Computed values

r2SCAN+U shifted to the HSE06 gap run on CaMn3C4O12 [R32, #155] finished: refractive index at 589 nm (E ⊥ c) = 1.79, nc(589 nm) = 1.59
HSE06 run on NiCeNa2F8 [P-1, #2] finished: calculated smallest direct gap = 3.00 eV
r2SCAN run on Zn2Ca5 [C2/c, #15] finished: local magnetic moment on Zn = 0.06 Bohr magnetons
r2SCAN run on ScZrPd2Sn2 [R3m] finished: D(EF) with spin-orbit interaction = 0.47 per eV per atom
r2SCAN run on PdSc2Si3 [Cm, #8] finished: unscreened plasma frequency = 3.06 eV, root-mean-square Fermi velocity = 3.85 ×10⁵ m/s, ρ0 × λ = 21.3 ×10⁻¹⁶ Ω m², minimum unscreened plasma frequency = 2.42 eV, largest principal value of ωp = 3.45 eV, resistivity × MFP along the best axis = 16.6 ×10⁻¹⁶ Ω m²
r2SCAN run on Cu3RhSc4 [Pmmm, #47] finished: maximum ρλ over the transport axes = 10.7 ×10⁻¹⁶ Ω m²
r2SCAN run on Ga7Ba2Si [P-4m2, #115] finished: calculated band-gap energy = 0.0 eV
HSE06 run on CeNaSeS [R3m, #160] finished: calculated smallest direct gap = 2.94 eV
r2SCAN run on Ga4Au3La [P4/mmm, #123] finished: unscreened Drude plasma energy = 5.66 eV, lowest of the three principal unscreened plasma energies = 4.08 eV, lowest plasmon excitation energy = 13.29 eV, plasmonic quality factor −ε1/ε2 at 633 nm = 0.06, absorptance averaged over the solar spectrum in the opaque limit = 34 %, T_vis of a 10 nm film = 20 %
r2SCAN+rVV10 run on Y5Te4S [I4/mmm] finished: heat of formation = -1.7 eV per atom
r2SCAN run on AsP2BrO8 [C2/m, #12] finished: EFG Vzz (As) = -3.05 ×10²¹ V/m², EFG asymmetry parameter η at the As site = 0.44, magnitude of the As quadrupole coupling constant = 22.9 MHz, highest As NQR frequency = 11.8 MHz, EFG Vzz (P) = -3.60 ×10²¹ V/m², EFG asymmetry parameter η at the P site = 0.42
r2SCAN run on ZnCo4Ti5 [P4/mmm, #123] finished: mean atoms-in-molecules (AIM) basin volume for Ti = 10.3 Å³, mean atoms-in-molecules (AIM) basin volume for Co = 17.0 Å³, mean atoms-in-molecules (AIM) basin volume for Zn = 18.0 Å³